Computed values

Zr2Te3I (space group Pm) by rev-vdW-DF2 => formation energy per atom -0.90 eV/atom
Ca5Mn2Sn2Te3 (space group I4/mmm) by r2SCAN => formation energy per atom -1.22 eV/atom
K5Co2Fe3O10 (space group I-4) by r²SCAN+U => formation energy per atom -1.65 eV/atom
Hg (mercury) (space group P6/mmm), spin-paired calculation by PBE => formation energy per atom -0.01 eV/atom
NbRu3B (space group Pm-3m), spin-paired calculation by r2SCAN => formation energy per atom -0.29 eV/atom
KGaSi2O6 (space group C2) by r2SCAN => formation energy per atom -2.64 eV/atom
NaMnHO (space group I2_12_12_1) by r2SCAN => formation energy per atom -1.06 eV/atom
Hf5Nb3Te4 (space group P4mm) by r²SCAN+rVV10 => formation energy per atom -0.55 eV/atom
Na2ZrF6 (space group P-31m) by PBE => formation energy per atom -3.37 eV/atom
Nb2CuGa3 (space group P6_3/mmc) by r2SCAN => formation energy per atom -0.39 eV/atom
Fe4F11 (space group P1) by r²SCAN+U => formation energy per atom -2.55 eV/atom
CdAl2SiAs4 (space group I-42m) by PBE => formation energy per atom -0.30 eV/atom
Li2EuPb (space group Fm-3m) by r²SCAN+rVV10 => formation energy per atom -0.51 eV/atom
rocksalt tin arsenide by r2SCAN => formation energy per atom -0.06 eV/atom
LuHfO2N (space group Pnma) by r²SCAN+rVV10 => formation energy per atom -3.12 eV/atom
ThTiO4 (space group I4_1/a) by r2SCAN => formation energy per atom -3.75 eV/atom